First-principles data

We ran ωB97M(2)//PBE0-D3(BJ) on the gas-phase reaction Mo(EtCp)2H2 + H2 → Mo(EtCp)H3 + EtCpH (remark: not checked against measurements; the saddle lies below the separated products; the products need a change of spin; oxidative addition wasn't searched) and found that its enthalpy of activation at 298 K (one step, relative to separated reactants) is 296.9 kJ/mol.
We ran r2SCAN+rVV10//PBE0-D3(BJ) on the gas-phase reaction Al(CH3CH(CH3)O)Cl2 → AlHCl2 + CH3C(CH3)O (remark: the same calculation in ωB97M-V missed its lab check on main-group barriers; the saddle lies below the separated products) and found that its transition-state enthalpy relative to reactants at 298 K, one step is 102.2 kJ/mol.
When the gas-phase abstraction Cu(iPr-amd) + CH3 → Cu(CH3CH(CH2)NC(CH3)NCH(CH3)CH3) + CH4 (iPr-amd: N,N'-diisopropylacetamidinate) is calculated with PBE0-D3(BJ)//ωB97X-D3(BJ) (remark: the same calculation in ωB97M-V missed its lab check on activation energies), the ΔH‡(298 K) relative to separated reactants on the doublet surface is 13.0 kJ/mol.
When the gas-phase reaction TiCp(NMe2)3 + HF → TiF(NMe2)3 + CpH is calculated with CCSD(T)//PBE0-D3(BJ) (remark: not checked against measurements; the barrier from the reactants' complex may be much higher), the enthalpy of activation at 298 K (one step, relative to separated reactants) is 55.3 kJ/mol.
When the gas-phase reaction Al(CH2CHCH2)Cl2 → AlHCl2 + CH2CCH2 is calculated with PBE0-D3(BJ) (remark: the same calculation in ωB97M-V missed its lab check on main-group barriers; a bond opens before this saddle, over an unknown barrier), the transition-state enthalpy relative to reactants at 298 K, one step is 185.4 kJ/mol and the entropy change on activation at 298 K and 1 bar, one step is -12 J/(mol K).
We ran ωB97M(2)//PBE0-D3(BJ) on the gas-phase reaction Li(NEtMe) → LiH + MeN=CHMe (remark: not checked against measurements; the saddle lies below the separated products) and found that its H_TS − H_reactants at 298 K, single step is 85.0 kJ/mol.
We ran ωB97M(2)//PBE0-D3(BJ) on the gas-phase reaction AlMe2(nBu) → AlHMe2 + C4H8 (C4H8: 1-butene) (remark: the same calculation in ωB97M-V missed its lab check) and found that its H_TS − H_reactants at 298 K, single step is 122.4 kJ/mol.
When the gas-phase oxidative addition Ni(PF3)3 + HCl → NiHCl(PF3)3 is calculated with PW6B95-D3(BJ)//ωB97X-D3(BJ) (remark: the same calculation in ωB97M-V missed its lab check on activation energies), the activation enthalpy at 298 K relative to the separated reactants on the singlet surface is 14.4 kJ/mol.
When the gas-phase reaction InMe2(tBu) → InHMe2 + Me2C=CH2 is calculated with ωB97M-V//PBE0-D3(BJ) in PySCF (remark: not checked against measurements), the H_TS − H_reactants at 298 K, single step is 155.2 kJ/mol.
When the gas-phase formation of SiHCl2N(CH3)2 and HCl from SiHCl3 and HN(CH3)2 by protonolysis is calculated with PW6B95-D3(BJ)//ωB97X-D3(BJ) (remark: the same calculation in ωB97M-V missed its lab check on activation energies), the activation enthalpy at 298 K relative to the separated reactants on the singlet surface is 19.9 kJ/mol.
When the gas-phase reaction Te(OMe)2 + NH3 → Te(NH2)(OMe) + MeOH is calculated with PBE0-D3(BJ) (remark: not checked against measurements; the barrier from the reactants' complex may be much higher), the enthalpy of activation at 298 K (one step, relative to separated reactants) is 59.5 kJ/mol and the activation entropy at 298 K and 1 bar for a single step, relative to separated reactants is -159 J/(mol K).
When the gas-phase reaction Ge(NHtBu)4 → Ge(NH2)(NHtBu)3 + Me2C=CH2 is calculated with ωB97M(2)//PBE0-D3(BJ) (remark: not checked against measurements), the H_TS − H_reactants at 298 K, single step is 268.9 kJ/mol.